Calculated properties

formula, space group, theory, result
NpCuS2, P2_1/c, "r2SCAN with independent particles and HSE06's gap, at long wavelengths", independent-particle birefringence Δn in the long-wavelength limit 0.182; static refractive index in the independent-particle approximation 3.06
ZrRaO3, Pm-3m, "r2SCAN with independent particles and HSE06's gap, at long wavelengths", independent-particle birefringence Δn in the long-wavelength limit 0.000; static refractive index in the independent-particle approximation 2.06
SnLi2Se3, Cc, "an independent-particle absorption spectrum (r2SCAN, shifted to HSE06's gap)", independent-particle birefringence Δn in the long-wavelength limit 0.039; polarization anisotropy of the absorption onset 0.26 eV; static refractive index in the independent-particle approximation 2.31; electronic contribution to the relative permittivity at the independent-particle level 5.34; calculated absorption onset offset E_onset − E_g 0.07 eV
V2Rb4O7, C2/m, "r2SCAN+U with independent particles and r2SCAN+U's gap, at long wavelengths", independent-particle birefringence Δn in the long-wavelength limit 0.112; static refractive index in the independent-particle approximation 1.83
ordered CdSnAs0.5P1.5, C2, "r2SCAN with independent particles and HSE06's gap, at long wavelengths", independent-particle birefringence Δn in the long-wavelength limit 0.030; static refractive index in the independent-particle approximation 3.25
Ti3SnO8, P2, "r2SCAN with independent particles and HSE06's gap, at long wavelengths", independent-particle birefringence Δn in the long-wavelength limit 0.121; static refractive index in the independent-particle approximation 2.28
MnLaN3, C2/m, "r2SCAN with independent particles and HSE06's gap, at long wavelengths", independent-particle birefringence Δn in the long-wavelength limit 0.986; static refractive index in the independent-particle approximation 2.99
ordered Sb2Se0.75S2.25, P-1, "r2SCAN with independent particles and HSE06's gap, at long wavelengths", independent-particle birefringence Δn in the long-wavelength limit 0.509; static refractive index in the independent-particle approximation 3.71